{"formula": "C15 LaIr2", "xc": "PBE+D3", "ΔEf [eV atom⁻¹]": -0.7}
{"formula": "Pd2Al", "sg": "Pnma", "xc": "r2SCAN-L", "ΔEf [eV atom⁻¹]": -0.8}
{"formula": "CdCl2-type cobalt dichloride", "sg": "R-3m", "xc": "PBE+D3", "remark": "D3 may have made this false", "ΔEf [eV atom⁻¹]": -0.7, "experimental value": "formation enthalpy = -312.5 kJ/mol (hexagonal, 298 K)"}
{"formula": "magnesite (magnesium carbonate)", "xc": "rVV10", "ΔEf [eV atom⁻¹]": -2.2, "experimental value": "formation enthalpy = -1105 kJ/mol (298 K)"}
{"formula": "A15 Zr3Au", "xc": "r2SCAN+rVV10", "ΔEf [eV atom⁻¹]": -0.4}
{"formula": "nickel sulphate", "sg": "Cmcm", "xc": "vdW-DF-cx", "ΔEf [eV atom⁻¹]": -1.2, "experimental value": "formation enthalpy = -213 kcal/mol (298 K, dissociation pressure)"}
{"formula": "TaCl5", "sg": "C2/m", "xc": "r2SCAN-L", "ΔEf [eV atom⁻¹]": -1.6, "experimental value": "formation enthalpy = -858 kJ/mol (monoclinic)"}
{"formula": "CsLiSO4", "sg": "Pnma", "xc": "r2SCAN0", "ΔEf [eV atom⁻¹]": -2.1}